DFT results

When a K0.5Ag0.5TaO3/Ba0.5Pb0.5Zr0.5Ge0.5O3 heterostructure, (001) orientation, at the in-plane lattice constant of PbSn0.75Ti0.25O3 is calculated with a dielectric-dependent hybrid + SOC, the valence band step from the second layer to the first layer is -0.242 eV, the calculated E_g(first layer) is 3.562 eV and the calculated E_g(second layer) is 4.459 eV. We ran r2SCAN+rVV10 with HSE06 band edges on tetragonal TiAl3 (101) on top of orthorhombic Ba2ZnAs2 (110) (remark: this method failed a lab check: a barrier's change between two metals on one substrate) and found that its n-SBH is 0.37 eV and its p-SBH is 0.75 eV. When N in place of Ge or Si at the interface of Ti5Si3(0001) on Si0.5Ge0.5(111) (1.88×10¹⁴ per cm²) is calculated with DFT-r2SCAN (remark: another sort of site lies lower; the contact is strongly strained; a lone dopant may differ; an idealized interface; this method failed its lab check), the relative energy (Ge site in bulk-like Si0.5Ge0.5 vs. main interface site) is 4.28 eV, the relative energy (Si site in bulk-like Si0.5Ge0.5 vs. main interface site) is 4.25 eV, the energy of an interstitial in bulk Si0.5Ge0.5 relative to the main interface site is 3.53 eV, the energy change on moving the dopant from the main interface site to the Si site in the sixth atomic layer on the Si0.5Ge0.5 side is 4.13 eV, the solute energy measured from the principal interface site (substitutional for Si, third Si0.5Ge0.5 atomic plane) is 3.19 eV and the energy difference ΔE for Ge-site substitution in the first Si0.5Ge0.5 atomic layer, measured from the main interface site is 1.93 eV. We ran r2SCAN with hybrid band edges on amorphous InLuO3 on GaN (remark: a learned potential made the glass; this method failed a lab check: barrier for electrons) and found that its conduction band step from the semiconductor to the insulator is -0.685 eV.